Sr2PbSnO6 (space group P21/c) (at 12 GPa) was studied in HSE, where its calculated minimum vertical band gap equals 2.953 eV.
MgPb₄TeSe₄ (space group #87) was studied in PET-OMAD-S (machine-learned potential), where its volume per atom equals 27.8 A^3/atom.